## ZnBeS2 (Cm)
GGA-PBEsol results
maximum zone-centre vibrational frequency of the computational cell: 573.9 cm⁻¹

## Mg2Pb3BaF12 (Amm2)
SevenNet-0 (machine-learned potential) results
maximum zone-centre vibrational frequency of the computational cell: 506.3 cm⁻¹

## ordered HgSe0.75S0.25 (Pm)
PET-OMat-S+D3(BJ) (machine-learned potential) results
maximum zone-centre vibrational frequency of the computational cell: 298.2 cm⁻¹

## Bi4Ca4Sr3BaS2 (Amm2)
PET-OMAD-S (machine-learned potential) results
maximum zone-centre vibrational frequency of the computational cell: 389.1 cm⁻¹
mixing enthalpy with respect to I4/mmm Sr2Ca2Bi2S and I4/mmm Ba2Ca2Bi2S: 2.120 meV atom⁻¹

## K4Au4Se7S (Imm2)
MACE-MPA-0 (machine-learned potential) results
maximum zone-centre vibrational frequency of the computational cell: 285.2 cm⁻¹
mixing enthalpy with respect to P4/mbm KAuSe2 and P4/mbm KAuS2: 0.057 meV atom⁻¹

## Pd2SrAs4 (I4/mmm)
MACE-MPA-0 (machine-learned potential) results
maximum zone-centre vibrational frequency of the computational cell: 243.7 cm⁻¹

## Zn2Ca2PS2Cl (Imm2)
SevenNet-0 (machine-learned potential) results
maximum zone-centre vibrational frequency of the computational cell: 391.2 cm⁻¹

## Ba2Si3 (Cmcm)
PET-OMat-S (machine-learned potential) results
maximum zone-centre vibrational frequency of the computational cell: 417.4 cm⁻¹

## BaSeAsPO8 (Cm)
GGA-PBEsol results
maximum zone-centre vibrational frequency of the computational cell: 1097 cm⁻¹

## TiGe2O6 (C222)
revTPSS results
maximum zone-centre vibrational frequency of the computational cell: 1016 cm⁻¹

## Ir3Ca5S4O8 (Amm2)
r²SCAN results
remark: doubtful
maximum zone-centre vibrational frequency of the computational cell: 608.8 cm⁻¹
largest atomic spin magnetic moment: 0.616 μ_B
mixing enthalpy with respect to P-62m Ca5Ir3O12 and P-62m Ca5Ir3S12: 151.4 meV atom⁻¹

## HfZrS6, sheet
GGA-PBEsol results
maximum zone-centre vibrational frequency of the computational cell: 511.0 cm⁻¹
enthalpy of mixing from the two-dimensional end members ZrS3 and HfS3 of the same structure type: 0.297 meV atom⁻¹

## Nb2TaSr4LiO12 (I4/mmm)
MACE-MPA-0 (machine-learned potential) results
maximum zone-centre vibrational frequency of the computational cell: 830.4 cm⁻¹

## GaAlMgO4 (Cm)
r²SCAN results
maximum zone-centre vibrational frequency of the computational cell: 750.8 cm⁻¹
mixing enthalpy with respect to R3m MgAl2O4 and R3m MgGa2O4: -12.46 meV atom⁻¹

## Na4C4PN3 (Fmm2)
PET-OMat-S (machine-learned potential) results
maximum zone-centre vibrational frequency of the computational cell: 2102 cm⁻¹

## SnTiSr2O6 (Fm-3m)
AM05+U results
maximum zone-centre vibrational frequency of the computational cell: 819.1 cm⁻¹

## ordered ZnTe0.6Se0.4 (C2)
GGA-PBEsol results
maximum zone-centre vibrational frequency of the computational cell: 212.1 cm⁻¹
m_h* (harmonic average over directions): 0.213 m₀

## CrLaCl6 (Fm-3m)
GGA-PBEsol results
maximum zone-centre vibrational frequency of the computational cell: 352.9 cm⁻¹
largest atomic spin magnetic moment: 2.669 μ_B
Poisson's ratio (Voigt–Reuss–Hill average): 0.327

## Al12MoNb2 (Cm)
SevenNet-l3i5 (machine-learned potential) results
maximum zone-centre vibrational frequency of the computational cell: 363.2 cm⁻¹
mixing enthalpy with respect to Cm MoAl4 and Cm NbAl4: 10.85 meV atom⁻¹

## Ga2SiO5 (Cmcm)
r²SCAN results
maximum zone-centre vibrational frequency of the computational cell: 932.1 cm⁻¹

## BiSb3SeTe5 (Imm2)
SevenNet-0 (machine-learned potential) results
maximum zone-centre vibrational frequency of the computational cell: 128.8 cm⁻¹

## Cs2Mg2Zn6As3P3 (C2)
SevenNet-l3i5 (machine-learned potential) results
maximum zone-centre vibrational frequency of the computational cell: 303.2 cm⁻¹
mixing enthalpy with respect to Pmm2 CsMgZn3As3 and Pmm2 CsMgZn3P3: -2.758 meV atom⁻¹

## ordered Sn0.25Si0.75O2 (P3)
rigid-ion Morse (force field) results
maximum zone-centre vibrational frequency of the computational cell: 1082 cm⁻¹

## HgZn2SnS4 (P-42m)
PET-OMat-S (machine-learned potential) results
maximum zone-centre vibrational frequency of the computational cell: 279.0 cm⁻¹

## CaSrSb2O2Se3 (Cm)
SevenNet-l3i5 (machine-learned potential) results
maximum zone-centre vibrational frequency of the computational cell: 601.0 cm⁻¹

## Ba2Bi3SbO8 (Cm)
MACE-MPA-0+D3(BJ) (machine-learned potential) results
maximum zone-centre vibrational frequency of the computational cell: 670.2 cm⁻¹
mixing enthalpy with respect to C2/m BaBi2O4 and C2/m BaSb2O4: -3.293 meV atom⁻¹

## InAlSrGe2O8 (P3)
GGA-PBEsol results
maximum zone-centre vibrational frequency of the computational cell: 1036 cm⁻¹

## PbSn3SSeTe2 (I4mm)
PET-OMat-S (machine-learned potential) results
maximum zone-centre vibrational frequency of the computational cell: 188.7 cm⁻¹

## SnPb5Se5S (Pm)
PET-OMat-S (machine-learned potential) results
maximum zone-centre vibrational frequency of the computational cell: 172.7 cm⁻¹
mixing enthalpy with respect to P2/m Pb5SnS6 and P2/m Pb5SnSe6: 4.148 meV atom⁻¹

## Tl2Al4Ga3Hf3 (F222)
SevenNet-0 (machine-learned potential) results
maximum zone-centre vibrational frequency of the computational cell: 294.8 cm⁻¹
mixing enthalpy with respect to I4/mmm HfGaAl2 and I4/mmm HfGaTl2: 48.52 meV atom⁻¹

## HgAu2SiSTeSe2 (Cm)
GGA-PBEsol results
maximum zone-centre vibrational frequency of the computational cell: 489.6 cm⁻¹
mixing enthalpy with respect to Cm Au2HgSiSSe3 and Cm Au2HgSiSTe3: 2.533 meV atom⁻¹
Hill shear modulus: 9.03 GPa
Hill-averaged Young's modulus: 25.05 GPa
Poisson's ratio (Voigt–Reuss–Hill average): 0.387
longitudinal sound velocity v_l (polycrystalline): 2.498 km/s

## Sn4Pb2TeSSe4 (Cmmm)
MACE-MPA-0 (machine-learned potential) results
maximum zone-centre vibrational frequency of the computational cell: 143.7 cm⁻¹